First-principles data

formula  space group  case  functional  cell spin magnetic moment [μ_B]  maximum spin magnetic moment on a single atom [μ_B]
GaAlO3  R32  neutral Al vacancy, 40-atom cell  DFT (PBE)  3  0.332